Computed values

Crystal; Symmetry; Case; Functional; Remark; Result
ordered In₀.₁₂₅Ga₀.₆₂₅Al₀.₂₅P; I4̄, #82; -; DFT-PBE; -; "harmonic mean of the directional hole effective masses 0.233 m₀; mixing energy relative to In₃AlP₄ and Ga₃AlP₄ in the I4̄2m structure 7.480 meV per atom"
CdMnCl4; -; sheet; WC; doubtful; harmonic mean of the directional hole effective masses 1.426 m₀
ordered CdBr₁.₅Cl₀.₅; Fmm2, #42; -; RPBE+D3; -; harmonic mean of the directional hole effective masses 1.022 m₀
ordered In₀.₄Ga₀.₄Al₀.₂P; R3m, #160; -; DFT-PBEsol; -; "harmonic mean of the directional hole effective masses 0.210 m₀; VRH shear modulus G 41.23 GPa; Young's modulus E in the Hill approximation 104.8 GPa; stiffness matrix element C11 136.4 GPa; stiffness matrix element C12 47.44 GPa"
ordered TlCl₀.₅Br₀.₅; R3̄m, #166; -; DFT (LDA); doubtful; harmonic mean of the directional hole effective masses 0.363 m₀
ScSbGe₂Se₅; P3m1, #156; -; DFT (LDA); -; "harmonic mean of the directional hole effective masses 0.620 m₀; VRH shear modulus G 33.57 GPa; Young's modulus E in the Hill approximation 83.23 GPa; highest Γ-point phonon frequency of the simulation cell 271.7 cm^-1; Hill-averaged Poisson ratio 0.240"
ordered Cd₀.₅Zn₀.₅Te₀.₇₅Se₀.₂₅; R3m, #160; -; DFT (r2SCAN); -; harmonic mean of the directional hole effective masses 0.224 m₀
ordered SnTe₀.₂₅S₀.₇₅Se; P3m1, #156; free-standing 2D crystal, 2-layer; r2SCAN+D3(BJ); -; harmonic mean of the directional hole effective masses 0.435 m₀
GeP; C2/m, #12; -; PBE+D3(BJ); -; harmonic mean of the directional hole effective masses 0.173 m₀
YBiAlGaO₆; R3, #146; -; SCAN; -; harmonic mean of the directional hole effective masses 1.614 m₀
ZrNCl; R3̄m, #166; free-standing 2D crystal, 3-layer; PBE+D3(BJ); -; harmonic mean of the directional hole effective masses 1.202 m₀
ordered Na₀.₅Li₀.₅NbBr₆; Pc, #7; -; r2SCAN+D3(BJ)-ATM+SOC; -; harmonic mean of the directional hole effective masses 1.285 m₀
HfSSe; P2/m; sheet, 3 layers; optB88-vdW; -; harmonic mean of the directional hole effective masses 0.195 m₀
lithium aluminum gallium oxide Li₃AlGa₂O₆; C2/m, #12; -; DFT-PBE; -; "harmonic mean of the directional hole effective masses 1.711 m₀; VRH shear modulus G 78.85 GPa; Young's modulus E in the Hill approximation 196.6 GPa; highest Γ-point phonon frequency of the simulation cell 590.6 cm^-1; mixing energy relative to LiAlO₂ and LiGaO₂ in the R3̄m structure 7.316 meV per atom"
ordered AlP₀.₂As₀.₈; Imm2, #44; -; DFT (LDA); -; harmonic mean of the directional hole effective masses 0.251 m₀
Ge3Sn3N8; R-3m; -; DFT-PBE; doubtful; harmonic mean of the directional hole effective masses 1.164 m₀